Calculated properties

Calculations on a vacancy on the As sublattice of ZB gallium(III) arsenide (in the q = +1 charge state) with PBEsol (remark: a lower structure may have been missed; this charge state may not be the stable one) yield a radial distance r from the vacancy site to each of the 2 nearest Ga atoms of 2.01 Å and a radial distance r from the vacancy to its 3rd to 4th nearest gallium atoms of 2.86 Å.